LDA gives Si₆H₁₆O₄P₂ (P1̄) an electron effective mass of 0.64 m0. AM05 gives monoclinic AlNbO₄ (+1.5% uniaxial strain along [010]) an electron effective mass of 1.27 m0. AM05 predicts that KBaP (F4̄3m) has an electron effective mass of 0.26 m0. TM predicts that CuGa3As2Se2 (P-4m2) (remark: doubtful: the gap is so narrow that the bands may be inverted) has an electron effective mass of 0.04 m0. r2SCAN gives CuLi₂IrH₆ (P3̄m1) an electron effective mass of 0.52 m0. r2SCAN+D3(BJ) gives TiPt₂S₆ (R3̄) (at 3 GPa) an electron effective mass of 1.07 m0. PBEsol predicts that Sr2Lu2O5 (P4/mmm) has an electron effective mass of 0.36 m0. HSE03 gives AsF₃ (P6₃/mmc) an electron effective mass of 1.30 m0. PBEsol+D3 gives C₄H₈Cl₂N₈Zn (P2₁/c) (at 3 GPa) an electron effective mass of 2.08 m0. PBEsol gives Rb2LaBiS4 (P2/m) an electron effective mass of 0.40 m0. rev-vdW-DF2 gives In₂ZrCl₆ (P3̄1m) (remark: doubtful) an electron effective mass of 1.98 m0. r2SCAN gives BaAl₂B₂O₇ (Cmcm) an electron effective mass of 0.46 m0.